Calculated properties

When tetragonal barium indate (Ba2In2O5) [P4/mmm] is calculated with DFT (PBEsol) (remark: doubtful: the gap is so narrow that the bands may be inverted), the me* is 0.17 m0.
We ran WC on rhombohedral YNaSeTe [R3m] and found that its me* is 0.46 m0.
When Cs4Sr4P2BiAs [I4mm] is calculated with r²SCAN+D3(BJ), the me* is 0.25 m0.
We ran DFT (PBEsol) on tetragonal MgLi2GeSe4 [I-4] and found that its me* is 0.62 m0.
When LiAlTe2 [P-3m1] is calculated with r2SCAN meta-GGA, the me* is 0.29 m0.
We ran rVV10 on Sn3O2I2 [C2/m] and found that its me* is 0.25 m0.
When cubic AuLaNaAs [F-43m] is calculated with DFT (PBEsol) (remark: doubtful: the gap is so narrow that the bands may be inverted), the me* is 0.12 m0.
When orthorhombic zinc metatitanate (ZnTiO3) [Cmc21] is calculated with PBEsol+U (remark: doubtful), the me* is 2.22 m0.
We ran DFT (PBEsol) on Cu2ZnSiSTe3 [Cm] (remark: doubtful: the gap is so narrow that the bands may be inverted) and found that its me* is 0.21 m0.
We ran r2SCAN meta-GGA on trigonal RhK2O2F [P-3m1] (remark: doubtful) and found that its me* is 4.15 m0.
When rhombohedral HgCd4S5 [R3m] is calculated with DFT (PBEsol), the me* is 0.07 m0.
We ran rMGGAC on tetragonal Rb4TeHI [I4mm] and found that its me* is 0.62 m0.